transition-state theory with Eckart tunneling on ωB97M-V//ωB97X-D3(BJ) gives the gas-phase protolysis ZrCl4 + CH3CH(CH3)OH → Zr(CH3CH(CH3)O)Cl3 + HCl (remark: this method missed its lab check on rates) a log10 of the rate constant in cm³ molecule⁻¹ s⁻¹ (100 °C, high-pressure limit) of -13.9, a log10 of the rate constant in cm³ molecule⁻¹ s⁻¹ (200 °C, high-pressure limit) of -14.1, a log10 of the rate constant in cm³ molecule⁻¹ s⁻¹ (300 °C, high-pressure limit) of -14.2 and a log10 of the rate constant in cm³ molecule⁻¹ s⁻¹ (400 °C, high-pressure limit) of -14.2.